Computed values

ωB97M-V//r2SCAN+rVV10 gives the reaction Hf(CH3)* + F* + Al(CH3)3(g) → Hf(CH3)2* + AlF(CH3)2(g) at the added Hf atom (originally bonded to 6 F) on HfF4(100) with a single extra HfF4 formula unit (1.52 nm² cell) (remark: not checked against measurements) a ΔE_rxn for the ligand-uptake step of 0.25 eV. HSE06-D3(BJ)//r2SCAN+rVV10 gives the reaction Zn(Me2amd)* + H(Me2amd)(g) → Zn(Me2amd)2* + H* (on O) (Me2amd = N,N'-dimethylacetamidinate) at a top Zn atom (originally bonded to 3 O) on clean wurtzite ZnO(10-10) surface (1.34 nm² cell) (remark: not checked against measurements; a state may be metastable; crowded by its periodic images) a ΔE_rxn for the ligand-uptake step of -1.65 eV. rev-vdW-DF2//r2SCAN+rVV10 gives the reaction HfBr3* + F* + SiBr4(g) → HfBr4* + SiFBr3(g) at a top Hf atom (originally bonded to 5 F and 1 O) on amorphous HfO2 (6.7 F nm⁻²) (1.19 nm² cell) (remark: not checked against measurements; a state may be metastable; one patch of a glass that a learned potential made; the surface is metastable, as it has a lower form) a ΔE_rxn for the ligand-uptake step of -0.28 eV. r2SCAN+rVV10 gives the reaction Co* + NMe3(g) → Co(NMe3)* at a top Co atom (originally bonded to 5 Cl) on CoCl2(10-14) slab (1.49 nm² cell) (remark: not checked against measurements) a ΔE_rxn for the ligand-uptake step of -1.17 eV. RPBE//r2SCAN+rVV10 gives the reaction Zr(CF3COO)3* + F* + CF3COOH(g) → Zr(CF3COO)4* + HF(g) at a top Zr atom (originally bonded to 6 F) on ZrF4(100) in the β phase (1.54 nm² cell) (remark: not checked against measurements; a state may be metastable) a ΔE_rxn for the ligand-uptake step of 1.29 eV. r2SCAN+rVV10 predicts that the reaction Li* + F* + HBr(g) → LiBr* + HF(g) at a top Li atom (originally bonded to 5 F) on LiF(100) slab (1.18 nm² cell) (remark: not checked against measurements) has a ΔE_rxn for the ligand-uptake step of 0.33 eV. r2SCAN+rVV10 predicts that the reaction Ga* + F* + SiI4(g) → GaI* + SiFI3(g) at a top Ga atom (originally bonded to 3 F and 2 O) on fluorinated β-Ga2O3(010), with 11.6 F per nm² (1.37 nm² cell) (remark: not checked against measurements; the surface is metastable, as it has a lower form) has a ΔE_rxn for the ligand-uptake step of -1.31 eV. ωB97M-V//r2SCAN+rVV10 predicts that the reaction Si* + F* + HI(g) → SiI* + HF(g) at a top Si atom (originally bonded to 3 O and 1 F) on alpha-cristobalite SiO2 (101) surface bearing 4.9 F per square nanometre (1.63 nm² cell) (remark: not checked against measurements) has a ΔE_rxn for the ligand-uptake step of 0.71 eV. HSE06-D3(BJ)//r2SCAN+rVV10 predicts that the reaction Al(NH3)* + NH3(g) → Al(NH3)2* at a top Al atom (originally bonded to 4 F and 2 O) on non-crystalline AlOF (in a rebuilt form of the surface, 1.39 nm² cell) (remark: not checked against measurements; a state may be metastable; one site of one small amorphous model) has a ΔE_rxn for the ligand-uptake step of -0.30 eV. HSE06-D3(BJ)//r2SCAN+rVV10 gives the reaction InCl3* + pyridine(g) → InCl3(py)* (py = pyridine) at a top In atom (originally bonded to 5 O) on clean bixbyite In2O3(111) (1.78 nm² cell) (remark: not checked against measurements; a state may be metastable; the last uptake includes an O atom's return to its site) a ΔE_rxn for the ligand-uptake step of -1.07 eV. rev-vdW-DF2//r2SCAN+rVV10 gives the reaction Zn(acac)* + F* + Sn(acac)2(g) → Zn(acac)2* + SnF(acac)(g) at the added Zn atom (originally bonded to 5 F) on ZnF2(110) with one added ZnF2 unit (1.65 nm² cell) (remark: not checked against measurements) a ΔE_rxn for the ligand-uptake step of -0.53 eV. r2SCAN+rVV10 gives the reaction Sc(CO)* + CO(g) → Sc(CO)2* at a top Sc atom (originally bonded to 5 F) on ScF3(100) at its fivefold site (1.62 nm² cell) (remark: not checked against measurements; a state may be metastable) a ΔE_rxn for the ligand-uptake step of 0.38 eV. RPBE//r2SCAN+rVV10 predicts that the reaction Hf* + F* + HNMe2(g) → Hf(NMe2)* + HF(g) at a top Hf atom (originally bonded to 6 F) on HfF4(100) slab (1.52 nm² cell) (remark: not checked against measurements) has a ΔE_rxn for the ligand-uptake step of 1.18 eV. rev-vdW-DF2//r2SCAN+rVV10 gives the reaction Ni(HCOO)* + HCOOH(g) → Ni(HCOO)2* + H* (on O) at a top Ni atom (originally bonded to 5 O) on clean NiO(100) (1.38 nm² cell) (remark: not checked against measurements) a ΔE_rxn for the ligand-uptake step of -0.78 eV. r2SCAN+rVV10 predicts that the reaction AlBr* + F* + HBr(g) → AlBr2* + HF(g) at a top Al atom (originally bonded to 3 O and 3 F) on α-Al2O3(0001) slab with a fluorinated surface holding 15.3 F per nm² (1.37 nm² cell) (remark: not checked against measurements; a state may be metastable) has a ΔE_rxn for the ligand-uptake step of 1.80 eV. ωB97M-V//r2SCAN+rVV10 gives the reaction La(NMe2)2* + F* + Ga(NMe2)3(g) → La(NMe2)3* + GaF(NMe2)2(g) at a top La atom (originally bonded to 9 F) on LaF3(0001) (1.33 nm² cell) (remark: not checked against measurements; a state may be metastable) a ΔE_rxn for the ligand-uptake step of 1.47 eV. r2SCAN+rVV10 predicts that the reaction Sn(CH3)2* + F* + CH4(g) → Sn(CH3)3* + HF(g) at a top Sn atom (originally bonded to 6 F) on SnF4(001) (1.65 nm² cell) (remark: not checked against measurements; a state may be metastable) has a ΔE_rxn for the ligand-uptake step of 2.03 eV. ωB97M-V//r2SCAN+rVV10 gives the reaction Ga* + F* + Zn(C2H5)2(g) → Ga(C2H5)* + ZnF(C2H5)(g) at a top Ga atom (originally bonded to 5 F) on GaF3(01-12), fivefold site (2.01 nm² cell) (remark: not checked against measurements; a state may be metastable) a ΔE_rxn for the ligand-uptake step of 0.10 eV. RPBE//r2SCAN+rVV10 predicts that the reaction Al* + N2H4(g) → Al(N2H4)* at a top Al atom (originally bonded to 5 F) on α-AlF3(01-12) (CN = 5 site) (1.92 nm² cell) (remark: not checked against measurements) has a ΔE_rxn for the ligand-uptake step of -1.58 eV. rev-vdW-DF2//r2SCAN+rVV10 predicts that the reaction RhCl2* + CO(g) → RhCl2(CO)* at the added Rh atom (originally bonded to 3 Rh) on Rh(111) with an adatom (1.55 nm² cell) (remark: not checked against measurements; a state may be metastable; its electronic state is in doubt; r2SCAN+rVV10's magnetism here may be an artefact) has a ΔE_rxn for the ligand-uptake step of -1.79 eV. r2SCAN+rVV10 predicts that the reaction Sn(CH3)3* + F* + Al(CH3)3(g) → Sn(CH3)4* + AlF(CH3)2(g) at a top Sn atom (originally bonded to 5 O and 1 F) on fluorinated rutile SnO2(110) slab with 9.3 surface F per nm² (1.29 nm² cell) (remark: not checked against measurements; a state may be metastable; sensitive to the slab's thickness; the last uptake includes an O atom's return to its site) has a ΔE_rxn for the ligand-uptake step of 0.58 eV. RPBE//r2SCAN+rVV10 gives the reaction Ti(CH3COO)3* + CH3COOH(g) → Ti(CH3COO)4* + H* (on O) at a top Ti atom (originally bonded to 5 O) on (110) face of rutile TiO2 without adsorbates (1.15 nm² cell) (remark: not checked against measurements; a state may be metastable; crowded by its periodic images; sensitive to the slab's thickness) a ΔE_rxn for the ligand-uptake step of 0.33 eV. r2SCAN+rVV10 gives the reaction Cu(tfac)* + Htfac(g) → Cu(tfac)2* + 0.5 H2(g) (tfac = trifluoroacetylacetonate) at the added Cu atom (originally bonded to 3 Cu) on Cu(111) with an adatom (1.37 nm² cell) (remark: not checked against measurements; a state may be metastable; crowded by its periodic images) a ΔE_rxn for the ligand-uptake step of -0.65 eV. ωB97M-V//r2SCAN+rVV10 gives the reaction Zr* + HCOOH(g) → Zr(HCOO)* + H* (on O) at a top Zr atom (originally bonded to 6 O) on clean m-ZrO2(-111) (1.33 nm² cell) (remark: not checked against measurements) a ΔE_rxn for the ligand-uptake step of -2.87 eV. rev-vdW-DF2//r2SCAN+rVV10 predicts that the reaction Mg* + F* + Si(CH3)3(OCH3)(g) → Mg(OCH3)* + SiF(CH3)3(g) at a top Mg atom (originally bonded to 5 F) on MgF2(110) slab (1.58 nm² cell) (remark: not checked against measurements) has a ΔE_rxn for the ligand-uptake step of 0.12 eV. HSE06-D3(BJ)//r2SCAN+rVV10 gives the reaction Pb* + F* + Al(CH3)3(g) → Pb(CH3)* + AlF(CH3)2(g) at a top Pb atom (originally bonded to 7 F) on PbF2(111) in the β phase (1.35 nm² cell) (remark: not checked against measurements) a ΔE_rxn for the ligand-uptake step of 0.58 eV. RPBE//r2SCAN+rVV10 gives the reaction Zr(NMe2)* + F* + HNMe2(g) → Zr(NMe2)2* + HF(g) at a top Zr atom (originally bonded to already come out onto the surface, 6.4 Å from its site, and has 6 F) on fluorinated m-ZrO2(-111) with 18.0 F/nm² (in a rebuilt form of the surface, 1.33 nm² cell) (remark: not checked against measurements; includes a rearrangement of the surface; the surface has many rebuilt forms, and lower ones may exist; the surface is metastable, as it has a lower form) a ΔE_rxn for the ligand-uptake step of 1.37 eV. rev-vdW-DF2//r2SCAN+rVV10 predicts that the reaction Si* + F* + Al(CH3)3(g) → Si(CH3)* + AlF(CH3)2(g) at a top Si atom (originally bonded to 3 N and 1 F) on β-Si3N4(0001) at a coverage of 6.0 F nm⁻² plus 6.0 NH nm⁻² (1.50 nm² cell) (remark: not checked against measurements) has a ΔE_rxn for the ligand-uptake step of -0.46 eV. r2SCAN+rVV10 predicts that the reaction Ni* + CNCH3(g) → Ni(CNCH3)* at a top Ni atom (originally bonded to 5 Cl) on NiCl2(10-14) slab (1.44 nm² cell) (remark: not checked against measurements) has a ΔE_rxn for the ligand-uptake step of -1.20 eV. ωB97M-V//r2SCAN+rVV10 gives the reaction Mg(NMe3)* + NMe3(g) → Mg(NMe3)2* at a top Mg atom (originally bonded to 5 Cl) on MgCl2(10-14) (1.56 nm² cell) (remark: not checked against measurements; a state may be metastable) a ΔE_rxn for the ligand-uptake step of -0.30 eV. RPBE//r2SCAN+rVV10 predicts that the reaction Sr* + F* + Sn(acac)2(g) → Sr(acac)* + SnF(acac)(g) at a top Sr atom (originally bonded to 7 F) on SrF2(111) (1.29 nm² cell) (remark: not checked against measurements) has a ΔE_rxn for the ligand-uptake step of 0.63 eV. rev-vdW-DF2//r2SCAN+rVV10 gives the reaction Ca(CH3)* + F* + CH4(g) → Ca(CH3)2* + HF(g) at a top Ca atom (originally bonded to 7 F) on CaF2(111) slab (1.52 nm² cell) (remark: not checked against measurements) a ΔE_rxn for the ligand-uptake step of 3.16 eV.